1. InGaAlSb₃ (#44): HSE06@PBE theoretical lowest direct bandgap 0.894 eV
2. MnRuP2 (Pmc21): DFT-PBE magnetic moment 0.07 μ_B/atom
3. Cs₄Te₅Se (#8): MACE-MPA-0 (machine-learned potential) (remark: doubtful: it relaxed to a cell whose proportions differ from the given one's by over 8%) ΔHf -0.80 eV per atom
4. Ge₂Sb₄Se₃Te₅ (#8), 2D sheet, number of layers: 1: DFT (LDA) average electron effective mass 0.11 m0
5. AgSe (#216), (110) surface, 10.3 Å thick layer: DFT-PBEsol theoretical bandgap 0.00 eV
6. orthorhombic magnesium silicon nitride, (010) surface, 6.5 Å thick layer: HSE06@PBE ionization energy 6.33 eV
7. rock-salt niobium(IV) carbide, (001) surface, 13.4 Å thick layer: DFT (LDA) work function φ 4.07 eV [measured: NbC (Fm-3m): work function = 4.02 eV (298 K)]
8. BaCu3Ga4 (P4/mmm), Co substituting for Cu (8-fold site), 8.33% Co: DFT-PBE DOS within ~0.4 eV of EF 0.456 states/eV per atom
9. Cd₂Sn₃O₈ (#12), (100) surface, 10.6 Å thick layer: PBE0@PBE theoretical lowest direct bandgap 4.031 eV
10. VTiO₄ (#65), (100) surface, 13.0 Å thick layer: DFT-PBE surface formation energy 0.19 J m-2
11. TlBiF₄ (#4), neutral F vacancy defect (site 2 of 4), 24 atoms per supercell, pure elements as reference: AM05 (remark: doubtful: it includes the strain energy of another functional's geometry) ΔEf 4.37 eV
12. In₃GaPSb₃ (#38), neutral In on the Ga site, 32 atoms per supercell, pure elements as reference: DFT-PBEsol ΔEf 0.22 eV